First-principles data

third intermediate in the aqueous cleavage of the Si-Ge bond of Si(OH)3-GeH3 (a cluster model of SiGe) by water (helped by NH3), 3 further explicit waters, etchant at 1 mol/L, associative path; at this point: with the bond broken and a new group on the center by B3LYP-D4/C-PCM → Si-Ge distance (bond to the leaving group) 4.535 Å
W-for-Si substitution at the Σ5 (310)[001] STGB of fluorite-structured CoSi₂, boundary loaded with 1.12 solute atoms per nm² by PBEsol (remark: not checked against measurements; a lower structure may exist) → segregation energy from the same sort of site in bulk CoSi2 (negative if bound) (most stable site) -0.57 eV
a-Ga-Zn-O (cation ratio Ga:Zn = 1:2), O atom (bonded to 3 Ga; 2.47 Å from the defect) at an O vacancy holding one H (charge -1; as H on metal; the missing O was bonded to 1 Ga and 2 Zn; nearest metals Zn at 1.3 Å, Zn at 2.0 Å, Ga at 2.7 Å, Ga at 3.2 Å and Ga at 3.4 Å) by r2SCAN (remark: such values missed their lab check; a learned potential made the glass; metals trap two of the electrons, and in HSE06 such forms are almost never as stable as charge +1) → quadrupole coupling C_Q of ¹⁷O 6.49 MHz, field-gradient asymmetry η 0.27
the reaction N2H4* → 2 NH2* on Ru(0001) precovered with 5.9 C2H5 per nm², 1.02 nm² cell by harmonic transition-state theory on RPBE//rev-vdW-DF2 → log10 of the backward rate constant in s⁻¹ (300 °C, per site at unit coverages) -0.9
solution-phase reaction CH₃C(O)OOH + SiH₂F(SiH₃) → CH₃COOH + SiHF(OH)(SiH₃) (solvent: water), 1 molar in pure water, molecules treated as undissociated, explicit solvent omitted by r2SCAN-D4/SMD//B3LYP-D4 (remark: checked against only a few measurements) → Gibbs energy of reaction at 25 °C -429.4 kJ/mol
C-type lanthanum oxide, Ag_La defect, 24d Wyckoff site with 6 oxygen neighbors, average site–O distance 2.45 Å by HSE06 (remark: a charge may not be stable) → zero phonon line (electron capture at charge -1) 3.28 eV, relaxation energy (electron capture at charge -1) 1.41 eV, mean phonon energy (electron capture at charge -1) 50 meV, lower bound on the Huang Rhys factor (electron capture at charge -1) 28.4, classical barrier to nonradiative capture (electron capture at charge -1) 0.62 eV, emission peak if radiative (electron capture at charge -1) 1.87 eV
reaction of the HF₂⁻ anion with Si(GeH₃)(OH)₂–GeH₃ (model compound for SiGe) that cleaves the Si–Ge linkage in water, associative pathway, 4 additional explicit waters, etchant concentration 1 mol/L by PBE0-D3(BJ)/SMD//B3LYP-D4 (remark: this method missed its lab check) → Gibbs energy of the product complex relative to the separated reactants (25 °C) -71.9 kJ/mol
a-In-Zn-O (cation ratio In:Zn = 1:2), O atom (of a hydroxyl; neighbours In at 2.22 Å (which has 6 O), In at 2.26 Å (6 O), Zn at 2.29 Å (5 O); H at 0.973 Å; 0.97 Å from the defect) at interstitial H (charge +1; as a hydroxyl; nearest metals Zn at 2.3 Å, Zn at 2.5 Å, In at 2.7 Å, In at 2.7 Å and In at 2.7 Å) by LAK with a full core hole on r2SCAN geometries (remark: such values missed their lab check; a learned potential made the glass) → shift of the onset of the O K-edge absorption (relative to the same atom without the defect) 1.78 eV, shift of the centroid of the O K-edge absorption (relative to the same atom without the defect) 0.88 eV
polar orthorhombic hafnium oxide (Pca2₁), Zr_Hf–Si_Hf, charge +1, spin 1/2, about C1 symmetry, nucleus: O with 1 Zr at 2.00 Å and 2 Hf at 2.13 to 2.22 Å, 2.84 Å from the atom with the most spin by DD-PBE0 on HSE06 geometries (remark: the electron may be partly the host's own) → isotropic ¹⁷O hyperfine coupling a -4.68 MHz, axial ¹⁷O hyperfine coupling b (A∥ = a + 2b) -4.44 MHz, quadrupole coupling eQVzz/h of ¹⁷O 1.65 MHz, net spin on the atom (in its Voronoi cell) 0.024 electrons
intermediate in the gas-phase formation of Ti(CH₃)F₃ and Ga(CH₃)₂F from TiF₄ and Ga(CH₃)₃ via ligand exchange, spin multiplicity 1, containing both the breaking and the forming bonds by PW6B95-D3(BJ)//ωB97X-D3(BJ) (remark: not checked against measurements) → enthalpy at 298 K relative to the separated reactants -1.5 kJ/mol
the reaction H2* + Cl* → HCl* + H* on Al/Ir-terminated IrAl(110) precovered with 7.8 Cl per nm², 1.02 nm² cell by r2SCAN+rVV10//rev-vdW-DF2 (remark: the same calculation in rev-vdW-DF2 missed its lab check on clean surfaces' barriers; the layer rearranges into a higher form than its reference, and a lower one may exist) → activation barrier from the separately adsorbed reactants 0.90 eV, reverse activation barrier from the separately adsorbed products 1.57 eV
an O vacancy near the interface of SiO2 on Si3N4 (model 2), 2.2 Å into the amorphous SiO2 from interface 1, at a site bonded to 2 Si by HSE06 (remark: one site in one model; shallow levels aren't counted) → stable charge with the Fermi level at the VBM of amorphous Si3N4 2 e, stable charge with the Fermi level at the CBM of amorphous Si3N4 -1 e
β-Si₃N₄(101̄0) with NH₂ and NH coverages of 4.5 and 4.5 nm⁻², band of the symmetric N-H stretch of hydrogen-bonded NH2 bonded to Si (4 modes per cell) at the reacting site before the step N-H* + Hf(NMe2)4 → N-Hf(NMe2)3* + HNMe2, in-plane cell area of 1.3 nm² by r2SCAN+rVV10 → mean length of the stretching bonds 1.017 Å, Cartesian force constant between the bond's two atoms (along the bond) 39.5 eV/Å², hydrogen-bond length from H to N 2.13 Å
a-In-Zn-O (cation ratio In:Zn = 1:5), O atom (bonded to 3 In and 1 Zn at 2.05 to 2.29 Å), quenched, defect-free, sample ID 5 by r2SCAN (remark: such values missed their lab check; a learned potential made the glass) → quadrupole coupling C_Q of ¹⁷O 2.30 MHz, field-gradient asymmetry η 0.81
aluminum nitride (AlN), Hf_Al–B_Al, charge -1, C1 symmetry, atom: the defect's B, with 3 N, 1 Al and 1 Hf as neighbours by r2SCAN (remark: the ground state's spin is unsure) → on-site force constant (stiffest axis, with all other atoms held) 20.5 eV/Å², on-site force constant (middle axis, with all other atoms held) 13.8 eV/Å², on-site force constant (softest axis, with all other atoms held) 12.6 eV/Å²
rutile (titanium dioxide), Os_Ti defect, charge -1, spin 1/2, about C2h symmetry, nucleus: O with 3 Ti at 1.92 to 2.03 Å, 4.09 Å from the atom with the most spin, mean of 4 alike by HSE06 → isotropic ¹⁷O hyperfine coupling a -0.33 MHz, axial ¹⁷O hyperfine coupling b (A∥ = a + 2b) -0.26 MHz, net spin on the atom (in its Voronoi cell) 0.001 electrons, net p spin on the atom (in its PAW sphere) 0.001 electrons
a-In-Ga-O (cation ratio In:Ga = 1:5), O atom (bonded to 3 Ga; 2.91 Å from the defect) at an O vacancy holding one H (charge +1; as H on metal; the missing O was bonded to 1 In and 2 Ga; nearest metals Ga at 1.6 Å, Ga at 2.0 Å, In at 2.5 Å, Ga at 3.3 Å and Ga at 3.6 Å) by HSE06 on r2SCAN geometries (remark: such values missed their lab check; a learned potential made the glass; the sign means little, as η is near 1) → quadrupole coupling C_Q of ¹⁷O -4.70 MHz
gallium arsenide (GaAs), Ag_Ga defect, most stable geometry for each charge state by HSE06 → transition level above the valence band top at a hydrostatic volume change of -1.5% (-1/-2) 0.561 eV, transition level above the valence band top at a hydrostatic volume change of +1.5% (-1/-2) 0.538 eV, transition level above the valence band top at -2% biaxial strain in the (001) plane in the most favourable orientation (-1/-2) 0.552 eV, transition level above the valence band top at +2% biaxial strain in the (001) plane in the most favourable orientation (-1/-2) 0.492 eV, transition level above the valence band top at -1% strain under uniaxial stress along [110] in the most favourable orientation (-1/-2) 0.545 eV, transition level above the valence band top at +1% strain under uniaxial stress along [110] in the most favourable orientation (-1/-2) 0.535 eV
clean Rh(111), band of the skeletal bend at CH bonded to two C and Ru (mixed with the antisymmetric Ru-C stretch of CH bonded to two C and Ru; the lower in wavenumber of 2 such; 2 modes per cell) at the reacting site after the step RuCp2 → Ru(C5H5)* + C5H5*, in-plane cell area of 1.0 nm² by r2SCAN+rVV10 (remark: not checked against measurements; the product may have lower forms) → infrared intensity (per cell, field normal to the surface) 0.0 km/mol
IGZO (InGaZnO₄) (P2/m), V_Zn–Mg_Zn, cation-ordered structure, total magnetic moment 1 μB for q = -1 and 0 μB for q = -2 by HSE06 + one-dimensional multiphonon theory (remark: one charge is never the lowest (negative U); the carrier changes its orbital on the way; such values missed their lab check badly, and real capture can be far faster) → direct multiphonon capture cross-section at 300 K (electron capture at charge -1) 7.5e-19 cm², direct multiphonon capture cross-section at 150 K (electron capture at charge -1) 1.5e-19 cm², direct multiphonon capture cross-section at 450 K (electron capture at charge -1) 1.5e-18 cm², direct multiphonon capture coefficient at 300 K (electron capture at charge -1) 1.7e-11 cm³/s, activation energy of the capture cross-section near 300 K (electron capture at charge -1) 0.05 eV
amorphous mixed oxide of indium, gallium and zinc in the atomic proportions 5:1:3, O atom (neighbours Ga at 1.84 Å (which has 4 O), Zn at 1.94 Å (4 O), Zn at 2.20 Å (5 O), Zn at 2.40 Å (5 O); 3.26 Å from the defect) at an O vacancy (charge +2; the missing O was bonded to 2 In and 2 Zn; nearest metals Zn at 2.4 Å, In at 2.6 Å, Zn at 2.6 Å, In at 2.7 Å and In at 3.3 Å), 1 eV broadening applied, energy calibrant: measured ZnO peak by LAK with a full core hole on r2SCAN geometries (remark: not checked against measurements; a learned potential made the glass; includes a lasting rearrangement of the glass) → peak cross-section of the O K-edge absorption (1st of 2 peaks) 0.97 Mb, peak cross-section of the O K-edge absorption (2nd of 2 peaks) 0.81 Mb
(111)-oriented polar orthorhombic ZrO₂ (space group Pca2_1) between short-circuited (0001)-oriented ruthenium electrodes, 6 cation planes thick, hcp Ru strained to fit the film, abrupt single-domain model, polarization counted from cubic fluorite, with 1/2 N added for each outermost cation at its top interface, polarized away from the top interface by TASK on r2SCAN+rVV10 geometries (remark: not checked against measurements) → out-of-plane electric field in the film (negative if it opposes the polarization) -0.3 MV/cm
gas-phase Ir(hfac)(CO)₂ + N₂H₄ ⟶ Ir(NH₂NH)(CO)₂ + Hhfac, Hhfac: hexafluoroacetylacetone (enol), hfac: hexafluoroacetylacetonate by transition-state theory with Eckart tunneling on ωB97M-V//ωB97X-D3(BJ) (remark: this method missed its lab check on rates) → log10 of the reaction probability per collision (100 °C, high-pressure limit) -12.2, log10 of the reaction probability per collision (200 °C, high-pressure limit) -10.9, log10 of the reaction probability per collision (300 °C, high-pressure limit) -10.0, log10 of the reaction probability per collision (400 °C, high-pressure limit) -9.3
gaseous Cu(NH2)(acac), name: (acetylacetonato)(amido)copper by binary-encounter-Bethe (BEB) theory on Hartree-Fock orbitals with an ωB97M-V threshold (remark: not checked against measurements; its ionization threshold is unsure) → total electron-impact ionization cross section at 10 eV 0.262 Å², total electron-impact ionization cross section at 12 eV 0.929 Å², total electron-impact ionization cross section at 15 eV 2.17 Å²
amorphous mixed oxide of indium, gallium and zinc in the atomic proportions 3:1:1, O atom (bonded to 2 In and 1 Ga; 3.39 Å from the defect) at interstitial H (charge +1; as a hydroxyl; nearest metals In at 2.6 Å, Ga at 2.7 Å, In at 2.7 Å, In at 2.9 Å and In at 3.0 Å) by LAK on r2SCAN geometries (remark: such values missed their lab check; a learned potential made the glass) → quadrupole coupling C_Q of ¹⁷O 2.20 MHz
the reaction Zr(CH3O)(MeCp)2(CH3)* → Zr(CH3O)(MeCp)(CH3)* + (MeCp)* on Al-terminated D023-ZrAl3(110) by harmonic transition-state theory on RPBE//rev-vdW-DF2 (remark: the saddle is mainly another motion than the bond's breaking; the reactant is unbound in this method, so this means little) → log10 of the forward rate constant in s⁻¹ (200 °C) 1.2, log10 of the forward rate constant in s⁻¹ (300 °C) 3.3, log10 of the forward rate constant in s⁻¹ (400 °C) 4.8
silicon at a Σ19 [11̄0](116) symmetrical tilt grain boundary in body-centered cubic tungsten, occupying W lattice sites, 1.62 solutes per nm² by r2SCAN → shortest Si-W distance 2.53 Å, Bader charge of the Si solute -0.60 e, expansion normal to the boundary, relative to the clean one -0.13 Å
clean Mo(110), Mo atom (bonded to 4 N, and to 2 Mo of the surface) of intact adsorbed Mo(NtBu)2(NMe2)2, surface coverage 0.65 nm⁻² by RPBE ΔSCF on r2SCAN+rVV10 geometries (remark: not checked against measurements; at best metastable, as a reacted form is lower; less sure for a transition metal in a compound) → core-level Mo 3d5/2 binding-energy shift (relative to Mo bonded to 4 N in gaseous Mo(NtBu)2(NMe2)2, after adding the adsorbate-free surface's work function) -2.25 eV
aqueous-phase reaction of H₃PO₄ with SiH₂(OSiH₃)–OSiH₃ (hydrogen silsesquioxane cluster model) that breaks the Si–O bond, associative pathway, 3 additional explicit waters, etchant concentration 1 mol/L by ωB97M-V/SMD//B3LYP-D4 (remark: this method missed its lab check) → electronic energy of the product complex relative to the separated reactants -33.3 kJ/mol
otherwise adsorbate-free GaN(101̄0) surface, reaction SiH4(g) + NH2* → NH(SiH3)* + H2(g) (exchange with a surface group; the molecule's Si atom gives one of its own H atoms to the leaving group, and takes the surface's) at a surface Ga atom, H* on an N next to the site, 1.32 nm² cell by r2SCAN+rVV10 (remark: not checked against measurements; a higher saddle may lie on the way; other bonds change too; the reference surface relaxed to a lower form; the saddle covers only a later part of the step; the saddle covers only part of the step; the surface rearranged as it relaxed) → reverse barrier (from the adsorbed products) 1.91 eV
amorphous mixed oxide of indium, gallium and zinc in the atomic proportions 1:1:2, Zn atom (bonded to 4 O; 2.43 Å from the defect) at interstitial H (charge +1; as a hydroxyl; nearest metals Zn at 2.4 Å, In at 2.6 Å, In at 2.7 Å, Zn at 2.9 Å and Zn at 3.0 Å) by LAK on r2SCAN geometries (remark: such values missed their lab check; a learned potential made the glass; the sign means little, as η is near 1) → quadrupole coupling C_Q of ⁶⁷Zn -16.4 MHz
Sc/V co-substituted HfO₂ (monoclinic, P21/c) with cation fractions of 9.38% and 9.38%, respectively, stress-free, Hf₂₆Sc₃V₃O₆₄ SQS supercell, one configuration by PBEsol (remark: not checked against measurements) → shortest edge of the pseudocubic cell 5.065 Å, middle edge of the pseudocubic cell 5.123 Å, longest edge of the pseudocubic cell 5.284 Å